Calculated properties

r²SCAN run on MnP-type IrSi [Pnma, no. 62], isolated S solute atom finished: enthalpy of solution of S substituting for Si = 0.73 eV, E_sol(S_Si) at the solubility limit = 1.43 eV, change in supercell volume on replacing one silicon atom with sulfur = 1.8 Å^3, S–vacancy binding energy for S on the Si site = 0.52 eV